Computed values

(Ca, Ti)-codoped w-GaN with Ca on 16.7% and Ti on 16.7% of cation sites, film orientation (0001), +2% biaxial strain, single quasi-random Ga32Ca8Ti8N48 supercell, mono-domain | r2SCAN+rVV10 (remark: not checked against measurements) | elastic stiffness constant C11 242 GPa | elastic stiffness constant C12 112 GPa | elastic stiffness constant C13 101 GPa | elastic stiffness constant C33 213 GPa | elastic stiffness constant C44 75 GPa
polar orthorhombic (Pca21) ZrO2 with Mg on 3.12% of the cation sites and compensating vacancies on 1.56% of the O sites, (111) film at -3% biaxial strain, one quasi-random Zr31MgO63 cell, single domain, axis 1 the long one and 3 along the polarization as counted from fluorite | DFT (LDA) (remark: not checked against measurements) | elastic stiffness constant C11 435 GPa | elastic stiffness constant C22 398 GPa | elastic stiffness constant C33 354 GPa | elastic stiffness constant C23 135 GPa | elastic stiffness constant C13 155 GPa | elastic stiffness constant C12 198 GPa
zirconium-doped Pca2_1 HfO2 (25% of cation sites) with the dopants filling neighbouring cation planes perpendicular to the polar c axis successively, cell and ions relaxed to zero stress, Hf24Zr8O64 cell, single-domain state, 1 along the long axis, 3 along P measured from the fluorite phase | r2SCAN+rVV10 (remark: not checked against measurements) | elastic stiffness constant C11 405 GPa | elastic stiffness constant C22 413 GPa | elastic stiffness constant C33 400 GPa | elastic stiffness constant C23 133 GPa | elastic stiffness constant C13 118 GPa | elastic stiffness constant C12 157 GPa
polar orthorhombic (Pca21) ZrO2 with Sr on 6.25% of the cation sites and Mo on 6.25% of the cation sites, stress-free, one quasi-random Zr28Sr2Mo2O64 cell, single domain, axis 1 the long one and 3 along the polarization as counted from fluorite | DFT (LDA) (remark: not checked against measurements) | elastic stiffness constant C11 344 GPa | elastic stiffness constant C22 360 GPa | elastic stiffness constant C33 339 GPa | elastic stiffness constant C23 126 GPa | elastic stiffness constant C13 116 GPa | elastic stiffness constant C12 143 GPa
(Ca, Si)-codoped w-GaN with Ca on 4.17% and Si on 4.17% of cation sites, no applied stress, one SQS realization with cell contents Ga44Ca2Si2N48, uniformly poled (one domain) | DFT (r2SCAN) (remark: not checked against measurements) | elastic stiffness constant C11 341 GPa | elastic stiffness constant C12 129 GPa | elastic stiffness constant C13 99 GPa | elastic stiffness constant C33 372 GPa | elastic stiffness constant C44 92 GPa
Hf0.5Zr0.5O2:La (Pca2₁, 12.5% cation-site substitution, 3.12% of O sites vacant for charge balance), (111) layer strained biaxially by +2%, random alloy modelled by a single Hf14Zr14La4O62 SQS, no domain walls, long axis as 1 and polarization direction as 3, fluorite taken as the nonpolar reference | r2SCAN+rVV10 (remark: not checked against measurements; the polar phase is strongly distorted) | elastic stiffness constant C11 253 GPa | elastic stiffness constant C22 330 GPa | elastic stiffness constant C33 342 GPa | elastic stiffness constant C23 113 GPa | elastic stiffness constant C13 92 GPa | elastic stiffness constant C12 93 GPa
Al0.75Sc0.25N (wurtzite), Ge content 12.5% of cation sites, compensating cation vacancies 4.17% of cation sites, no applied stress, one SQS realization with cell contents Al28Sc12Ge6N48, uniformly poled (one domain) | DFT (LDA) (remark: not checked against measurements) | elastic stiffness constant C11 299 GPa | elastic stiffness constant C12 139 GPa | elastic stiffness constant C13 113 GPa | elastic stiffness constant C33 224 GPa | elastic stiffness constant C44 91 GPa
ZrO2:Be (Pca2₁, 3.12% cation-site substitution, 1.56% of O sites vacant for charge balance), (001) layer strained biaxially by -2%, random alloy modelled by a single Zr31BeO63 SQS, no domain walls, long axis as 1 and polarization direction as 3, fluorite taken as the nonpolar reference | r2SCAN+rVV10 (remark: not checked against measurements) | elastic stiffness constant C11 406 GPa | elastic stiffness constant C22 362 GPa | elastic stiffness constant C33 377 GPa | elastic stiffness constant C23 125 GPa | elastic stiffness constant C13 139 GPa | elastic stiffness constant C12 193 GPa